{"compound": "ZnSbF6", "space_group": "R-3", "method": "DFT (r2SCAN)", "second-order elastic constant C11 [GPa]": 36.6, "second-order elastic constant C12 [GPa]": -14.6, "second-order elastic constant C13 [GPa]": 16.1, "second-order elastic constant C33 [GPa]": 65.0, "second-order elastic constant C44 [GPa]": 35.0, "second-order elastic constant C14 [GPa]": -16.3}
{"compound": "C18H28N4O2S2Si", "space_group": "#2", "method": "r²SCAN+rVV10", "second-order elastic constant C45 [GPa]": 0.1, "second-order elastic constant C46 [GPa]": -1.9, "second-order elastic constant C56 [GPa]": 0.2}